First-principles data

When amorphous Hf44Nb30Zr16Ta10 oxide is calculated with r2SCAN meta-GGA (remark: a learned potential made the glass), the static dielectric constant is 20.935.
We ran r2SCAN meta-GGA on amorphous Zr66Y23Nb11 oxide (remark: a learned potential made the glass) and found that its static dielectric constant is 23.438.
When amorphous Se0.66Ge0.22S0.07Te0.05 is calculated with r2SCAN meta-GGA (remark: a learned potential made the glass), the static dielectric constant is 8.154.
When amorphous Si0.5Ba0.39La0.11O1.55 is calculated with r2SCAN meta-GGA (remark: a learned potential made the glass), the static dielectric constant is 11.083.
We ran r2SCAN meta-GGA on amorphous indium gallium oxide (Ga/(In+Ga) = 0.38) (remark: a learned potential made the glass) and found that its static dielectric constant is 15.125.
We ran r2SCAN meta-GGA on amorphous La46Nb40Al14 oxide (remark: a learned potential made the glass) and found that its static dielectric constant is 18.971.
When amorphous Ta54Al29Ti17 oxide is calculated with r2SCAN meta-GGA (remark: a learned potential made the glass), the static dielectric constant is 15.322.
When amorphous Si0.71Na0.19Al0.1O1.67 is calculated with r2SCAN meta-GGA (remark: a learned potential made the glass), the static dielectric constant is 4.862.
We ran r2SCAN meta-GGA on amorphous Al0.59La0.23Ti0.18O1.59 (remark: a learned potential made the glass) and found that its static dielectric constant is 14.540.
We ran r2SCAN meta-GGA on amorphous Se0.56As0.29Ge0.15 (remark: a learned potential made the glass) and found that its static dielectric constant is 9.759.
We ran r2SCAN meta-GGA on amorphous Si0.58Al0.24Sr0.11B0.07O1.73 (remark: a learned potential made the glass) and found that its static dielectric constant is 5.988.
When amorphous Si0.85P0.15O2.08 is calculated with r2SCAN meta-GGA (remark: a learned potential made the glass), the static dielectric constant is 4.059.